PBEsol run on Si: the Si(001) surface with 1 C, 2 F and 1 H added, and 1 Si removed, structure fe9daf finished: energy change from the start = -0.34 eV
PBEsol run on Al2O3: α-Al2O3 with 1 C and 2 Ga added, and 1 Al and 1 O removed, in charge state −1, structure 66447d finished: energy change from the start = -1.58 eV
PBEsol run on HfO2: polar orthorhombic HfO2 with 1 N added and 3 O removed, in charge state −1, structure 151926 finished: energy change from the start = -0.46 eV
PBEsol run on BN: monolayer hexagonal BN with 3 Si added, structure 709ed7 finished: energy change from the start = -5.96 eV
r2SCAN run on GaN: the GaN(10−10) surface with 1 O and 3 H added, structure 8e8de2 finished: energy change from the start = -0.29 eV
PBEsol run on MoS2: monolayer MoS2 with 2 O and 1 H added, and 1 Mo removed, structure c7548f finished: energy change from the start = -4.30 eV
PBEsol run on SiO2: α-quartz with 2 F and 2 H added, and 1 O removed, in charge state +2, structure 5c7cfb finished: energy change from the start = -0.76 eV
PBEsol run on SiC: 4H-SiC with 2 Al and 3 C added, and 2 Si removed, in charge state −1, structure 78f1b0 finished: energy change from the start = -0.61 eV
PBEsol run on TiN: the TiN(001) surface with 2 Cl and 1 H added, and 1 Ti removed, structure 23adff finished: energy change from the start = -2.30 eV
PBEsol run on Ge: the Ge(001) surface with 1 Cl, 1 Ge, 1 S and 2 H added, structure 54e63f finished: energy change from the start = -0.09 eV
r2SCAN run on ZrO2: monoclinic ZrO2 with 1 H added, in charge state +1, structure a56bd7 finished: energy change from the start = -0.70 eV
PBEsol run on Ru: the Ru(0001) surface with 1 O and 2 H added, structure 32d49c finished: energy change from the start = -1.33 eV